DFT results

Compound & System & Method & Result \\
\hline
transition state of the gas-phase ligand exchange Rh(Me-amd)(CO)2 + AlCl3 → RhCl(CO)2 + Al(Me-amd)Cl2 & singlet path, step 2 of 2; Me-amd: N,N'-dimethylacetamidinate & ωB97X-D3(BJ) & Rh-N bond length (bond that breaks during the reaction) 2.17 Å; Mayer bond index of the Rh-N bond that the reaction cleaves 0.26; Al-Cl bond length (bond that breaks during the reaction) 2.89 Å; Mayer bond index of the Al-Cl bond that the reaction cleaves 0.22; r_Rh–Cl (bond formed during the reaction) 2.34 Å; Mayer bond order (MBO) of the Rh–Cl bond created during the reaction 0.63 \\
the gas-phase protolysis Rh(NH2)Cl2 + NH3 → Rh(NH2)2Cl + HCl & - & ωB97X-D3(BJ) & Rh-N bond length in the first product (bond formed by the reaction) 1.80 Å; Mayer bond order of the new Rh-N bond in the first product 1.17; Hirshfeld partial charge on the Rh atom of the first product 0.37 e; H–Cl internuclear separation for the new bond in the second-listed product 1.28 Å; H–Cl Mayer bond order in the second product (new bond) 0.99 \\